{"compound": "gaseous FeCp", "system": "name: (cyclopentadienyl)iron", "method": "CCSD(T)//ωB97X-D3(BJ)", "remark": "not checked against measurements", "vertical electron detachment energy of the anion [eV]": 0.83}
{"compound": "gas-phase reaction MoOF4 + cyclo[NHSiH2NHSiH2] → Mo(cyclo[NSiH2NHSiH2])(OH)F4", "system": "second reactant: a molecular model of a silazane ring of two Si; surface modeled: silicon nitride", "method": "transition-state theory with Eckart tunneling on ωB97M-V//ωB97X-D3(BJ)", "remark": "not checked against measurements; a structure keeps a stray imaginary mode", "decadic logarithm of the fraction of reactive collisions in the infinite-pressure limit at 100 °C": -24.5, "decadic logarithm of the fraction of reactive collisions in the infinite-pressure limit at 200 °C": -20.6, "decadic logarithm of the fraction of reactive collisions in the infinite-pressure limit at 300 °C": -18.0, "decadic logarithm of the fraction of reactive collisions in the infinite-pressure limit at 400 °C": -16.2}
{"compound": "a-InGaZnO4 cooled at a rate of 270 × 10¹² K/s", "system": "O atom (bonded to 1 In and 2 Zn; 1.55 Å from the defect) at interstitial H (charge +1; as a hydroxyl; nearest metals Ga at 2.3 Å, Zn at 2.5 Å, Zn at 2.7 Å, In at 2.8 Å and In at 3.5 Å)", "method": "r2SCAN", "remark": "not checked against measurements; a learned potential made the glass; includes a lasting rearrangement of the glass; without the cell's charged background, about 0.2 eV higher per unit of positive charge; with the core hole its sign may differ", "initial-state O 1s core-level shift (CLS) from the mean O binding energy in the defect-free film [eV]": -0.77, "initial-state O 1s core-level shift (CLS) from the same atom's binding energy in the pristine structure [eV]": 0.48}
{"compound": "α-BeO", "system": "Be-site In (InBe), charge state +1, free-carrier scattering neglected, defect concentration 1 × 10²⁰ cm⁻³, directionally averaged", "method": "PBEsol (partly with r²SCAN force constants) + T-matrix and Boltzmann transport", "remark": "the same calculation in r2SCAN missed its lab check on dopants that give free carriers; the defect's scattering is probably a little low; from a small supercell, whose images affect the defect strongly", "reduction in lattice thermal conductivity at 300 K [%]": 58, "excess thermal resistivity at 300 K [m K/kW]": 3.7}